First-principles data

We ran r2SCAN+rVV10 on monoclinic C$_{14}$H$_{12}$N$_{2}$O$_{6}$ [P2$_{1}$/c, monoclinic] and found that its hole mass (at 6° from a) is 2.2 m_e, its hole mass (at 6° from the normal to the ab plane) is 23 m_e and its hole mass (along b) is 24 m_e.

We ran DFT-r2SCAN on trigonal thallium aluminum molybdate [P$\bar{3}$m1, trigonal] and found that its hole mass (in the ab plane) is 2.4 m_e and its hole mass (along c) is 6.4 m_e.

We ran DFT-r2SCAN on triclinic AgZrF$_{6}$ [P$\bar{1}$, triclinic] and found that its hole mass (at 14° from the normal to the ac plane) is 5.2 m_e, its hole mass (at 16° from c) is 19 m_e and its hole mass (at 14° from [11−1]) is 26 m_e.

We ran r2SCAN+U on MnAsO4·H2O [C2/c] and found that its hole mass (at 2° from [101]) is 5.6 m_e, its hole mass (along b) is 9.9 m_e and its hole mass (at 2° from [10−1]) is 23 m_e.